With r²SCAN+rVV10, we obtain for a shorted capacitor of polar (Pca21) Hf0.5Zr0.5O2 (001) between N-ended HfN(111) electrodes (8 cation planes thick, ordered alloy, rock-salt HfN strained to fit the film, abrupt single-domain model, polarization counted from cubic fluorite, at the interface that the polarization points toward) (remark: not checked against measurements; the electrode is strained by up to 5.3%; an electrode reconstructed; the film reconstructed here) a number of contacts per unit area between film O and electrode Hf atoms of 3.8 per nm², a shortest O(film)–Hf(electrode) distance of 2.08 Å, an average O–Hf contact length (O in the film, Hf in the electrode) of 2.13 Å, a 2D density of Hf_film–Hf_electrode contact pairs of 6.3 per nm², a nearest film hafnium to electrode hafnium distance of 3.17 Å and an average length of contacts between film Hf and electrode Hf atoms of 3.60 Å.